Calculated properties

| Formula | Symmetry | Case | Functional | Remark | Result |
|---|---|---|---|---|---|
| rutile TiO2 with 1 Al for Ti and 1 Ta for Ti in 8 formula units | - | lowest arrangement found, (110) film at -2% biaxial strain, space group Cm | r2SCAN+rVV10 | not checked against measurements; for one orientation of the dopants | fractional contribution of oxygen to the valence band edge 0.98; proportion of the conduction band edge derived from titanium states 0.84; proportion of the conduction band edge derived from oxygen states 0.08; proportion of the conduction band edge derived from tantalum states 0.07 |
| amorphous InGaZnO4 with a low mass density of 5.24 g cm⁻³ | - | O atom (neighbours Ga at 1.86 Å (which has 4 O), In at 2.20 Å (5 O), In at 2.32 Å (5 O), In at 2.43 Å (5 O); 2.75 Å from the defect) at an O vacancy holding one H (charge +1; as H on metal; the missing O was bonded to 1 In, 1 Ga and 1 Zn; nearest metals Zn at 1.8 Å, In at 2.0 Å, Ga at 2.8 Å, Zn at 3.0 Å and Zn at 3.3 Å) | LAK ΔSCF on r2SCAN geometries | not checked against measurements; a learned potential made the glass; the structure isn't a minimum in HSE06; without the cell's charged background, about 0.2 eV higher per unit of positive charge | core-electron binding energy shift ΔCEBE of O 1s from the O mean in the defect-free film 0.15 eV |
| cubic C | Fd-3m | C_{i}–H_{i} complex, charge -1, Cs symmetry, local vibrational mode: the 2nd highest of 7 found about its light atoms | PBEsol at r2SCAN's lattice | - | harmonic vibrational wavenumber 1845 cm^-1 |
| α-quartz SiO2 | - | C_{Si}–F_{O} complex, charge +1, C1 symmetry, local vibrational mode: the 4th highest of 4, mainly a stretch of Si-F, in a phonon gap | r²SCAN | its lab check passed, but had no case like this; may lie within the host's longitudinal optical band | harmonic vibrational wavenumber 908 cm^-1; wavenumber ν̃ in the harmonic approximation (Si-30 replacing one Si-28 atom 1.59 Å away from the defect's F) 894 cm^-1 |
| a-SiCN:H (39 at.% H, Si36N22C28H54) | - | reaction Si-C + H2S → Si-SH + H-C of one molecule with one Si-C bond, lowest value found among bonds of this type | r2SCAN+rVV10 | barely checked against measurements; the glass is a bond-switching model; probably about 0.2 eV too low, to judge by coupled cluster on molecules; a higher saddle may lie on the way | transition state energy ETS (referenced to the free gas and pristine glass) 0.63 eV |
| isolated neutral Fe–Pt diatomic system | - | lowest state found, referenced to the free atoms | scalar-relativistic r2SCAN | not checked against measurements; lacks spin-orbit coupling, which matters here | potential energy of interaction with the atoms 1 Å apart 144.5 eV; potential energy of interaction with the atoms 1.1 Å apart 87.33 eV; potential energy of interaction with the atoms 1.2 Å apart 52.97 eV; potential energy of interaction with the atoms 1.3 Å apart 31.94 eV; potential energy of interaction with the atoms 1.4 Å apart 18.48 eV; potential energy of interaction with the atoms 1.5 Å apart 9.761 eV |
| N on O's site in amorphous In-Ga-Zn oxide (In:Ga:Zn = 5:1:3) | - | at an O site originally bonded to Ga at 1.79 Å, Zn at 1.88 Å, In at 2.10 Å | HSE06 (relaxed in HSE06) | a learned potential made the glass; not checked against measurements, and a related check on crystals missed; the RPA puts such levels lower in energy; one site in one model | transition level (−1/+1) below Ec -0.02 eV |
| the gas-phase dissociation SnH2I2 → SnHI2 + H | - | - | B2GP-PLYP-D3(BJ)//ωB97X-D3(BJ) | not checked against measurements | ΔE_diss(0 K) 2.79 eV |
| B-substituted wurtzite AlN (20.8% cation-site substitution) | - | stress-free, single Al38B10N48 special quasirandom structure, collective polarization reversal through the hexagonal-BN-like intermediate | r²SCAN | the same calculation in r2SCAN+rVV10 missed its lab check; real films switch at far lower fields | intrinsic coercive field from the maximum slope of the switching path, forward 33.5 MV/cm; theoretical intrinsic coercivity from the steepest slope of the polarization-reversal path, backward 33.0 MV/cm |
| the gas-phase reaction [ZnCl(NEt2)]2 → 2 ZnCl(NEt2) | - | - | a collision-limit estimate on r2SCAN-D4//PBE0-D3(BJ) | not checked against measurements | log10 of the upper limit to the high-pressure-limit rate constant (s⁻¹) at 200 °C 1.9; log10 of the upper limit to the high-pressure-limit rate constant (s⁻¹) at 300 °C 5.0; log10 of the upper limit to the high-pressure-limit rate constant (s⁻¹) at 400 °C 7.2 |
| otherwise H-covered Si(110) | - | band of the rock of SiH3 bonded to Si (mixed with the rock of SiH2 bonded to two Si; 2 modes per cell) at the reacting site before the step Si2H5* → SiH* + SiH4(g) (at two bonded surface atoms (Si-Si2H5 and Si-H)), 1.3 nm² cell | r2SCAN+rVV10 | - | assigned motion's contribution to the vibrational band 54 % |
| bare (110) face of molybdenum | - | reaction Ru(PhEt)(Et-chd) → C16H21Ru* + H* (by C-H scission; Ru(PhEt)(Et-chd) = (1-ethyl-1,4-cyclohexadiene)(ethylbenzene)ruthenium), A = 1.12 nm² per cell | rev-vdW-DF2//r2SCAN+rVV10 | r2SCAN+rVV10 missed its lab check on barriers; crowded by its periodic images | apparent barrier (transition state vs. separated reactants) -3.70 eV |
| monoclinic HfO2(-111) hydroxylated to 2.3 bridged and 2.3 terminal OH groups/nm² | - | Si atom (bonded to 3 H and N; one of 2 alike) of intact adsorbed trisilylamine, surface concentration Γ = 0.76 nm⁻² | r2SCAN+rVV10 | - | Si–H bond length 1.48 Å; Si–N bond length 1.78 Å; z coordinate relative to the highest non-hydrogen atom of the slab without adsorbate 1.6 Å |
| fluorite-type AuGa2 | - | - | r²SCAN | not checked against measurements | ballistic conductance per unit area across the (001) plane 0.696 ×10¹⁵ S/m²; ballistic conductance per unit area across the (110) plane 0.707 ×10¹⁵ S/m²; ballistic conductance per unit area across the (111) plane 0.733 ×10¹⁵ S/m²; mean ballistic G/A, averaged over all planes 0.713 ×10¹⁵ S/m² |
| the gas-phase reaction Te(NEtMe)2 → TeH(NEtMe) + MeN=CHMe | - | - | transition-state theory on ωB97M(2)//PBE0-D3(BJ) | not checked against measurements | log10 k∞ (s⁻¹) at 200 °C -8.6; log10 k∞ (s⁻¹) at 300 °C -4.7; log10 k∞ (s⁻¹) at 400 °C -1.9 |
| gas-phase dissociative electron attachment e⁻ + C3H8 → nPr + H⁻ | - | parent molecule: propane | r2SCAN-D4//ωB97X-D3(BJ) | not checked against measurements | thermodynamic energy threshold E_thr at 0 K 3.38 eV |
| cubic Sr3Ir4Sn4 | I-43m | geometry optimized at the r²SCAN level | r2SCAN + Boltzmann transport with a constant mean free path | not checked against measurements | transverse orbital magnetoresistance Δρ/ρ at Bλ = 100 T nm (averaged over three axes) 2.2 %; transverse orbital magnetoresistance Δρ/ρ at Bλ = 1000 T nm (averaged over three axes) 74 %; orbital contribution to the longitudinal magnetoresistance at Bλ = 100 T nm, averaged over x, y and z 1.5 %; orbital contribution to the longitudinal magnetoresistance at Bλ = 1000 T nm, averaged over x, y and z 27 % |
| amorphous In-Ga-Zn oxide (In:Ga:Zn = 2:1:1) | - | Ga atom (neighbours O at 1.89, 1.92, 1.99 and 2.08 Å; H at 1.58 Å; nearest metal Zn at 2.88 Å; 1.58 Å from the defect) at an O vacancy holding two H (charge 0; as two H on metals; the missing O was bonded to 2 Ga and 1 Zn; nearest metals Ga at 1.9 Å, Zn at 1.9 Å, Ga at 2.2 Å, Ga at 2.8 Å and In at 3.6 Å) | HSE06 on r2SCAN geometries | such values missed their lab check; a learned potential made the glass; includes a lasting rearrangement of the glass; the sign means little, as η is near 1 | quadrupole interaction constant C_Q of the ⁷¹Ga nucleus -22.6 MHz; EFG asymmetry parameter η 0.97 |
| corundum (Al2O3) | - | point defect Li_{i}, charge state +1, free-carrier scattering neglected, defect concentration 1 × 10²⁰ cm⁻³, T = 300 K, RTA | r2SCAN + T-matrix and Boltzmann transport | this method missed its lab check on dopants that give free carriers; the defect's scattering is probably a little low | frequency up to which the spectral thermal conductivity integrates to 50% of κ_lat 4.7 THz; phonon mean free path (MFP) at which cumulative κ reaches 50% of the total 60 nm |
| MoHCp adsorbed on Mo/Si-terminated tetragonal MoSi2(110) | - | - | rev-vdW-DF2 | - | Mo–H bond distance in the adsorbate 1.88 Å |
| MgF2 (110) | - | reaction Mg(OCH3)* + F* → Mg vacancy + MgF(OCH3)(g) at a top Mg atom (originally bonded to 5 F), surface area of 1.58 nm² per cell | ωB97M-V//r2SCAN+rVV10 | not checked against measurements | desorption energy (E_des) of the etch product 6.00 eV |
| polar orthorhombic (Pca21) Hf0.5Zr0.5O2 with Gd on 6.25% of the cation sites, Ti on 3.12% of the cation sites and compensating vacancies on 1.56% of the O sites | - | stress-free, one quasi-random Zr15Hf14Gd2TiO63 cell | GGA-PBEsol | not checked against measurements | unit-cell parameter a 5.243 Å; cell length b 5.062 Å; c-axis lattice parameter 5.086 Å |
| gaseous Ru(tmm)(CO)3 | - | 10 Pa in 100 Pa of N2, tmm: trimethylenemethane | unimolecular rate theory on CCSD(T)//PBE0-D3(BJ) | the same calculation in ωB97M-V missed its lab check on main-group rates | upper-limit log10 k_tot (k_tot in s⁻¹), single-step unimolecular dissociation, all channels, 100 °C -6.9; upper-limit log10 k_tot (k_tot in s⁻¹), single-step unimolecular dissociation, all channels, 200 °C -1.5; upper-limit log10 k_tot (k_tot in s⁻¹), single-step unimolecular dissociation, all channels, 300 °C 2.0; upper-limit log10 k_tot (k_tot in s⁻¹), single-step unimolecular dissociation, all channels, 400 °C 4.3; temperature for an upper-limit total one-step unimolecular decomposition rate of 0.01 s⁻¹ 190 °C |
| Ru(0001)-p(2×2)-O (θ = 1/4, hcp sites) | - | O atom (in CO; bonded to C) of reacted COS (split into CO (on Ru) and S (on Ru)), surface concentration Γ = 0.99 nm⁻² | RPBE ΔSCF on r2SCAN+rVV10 geometries | not checked against measurements; other products may be lower | O 1s BE shift (after adding the work function of the surface without adsorbates, reference: O attached to C in COS vapor) -3.43 eV |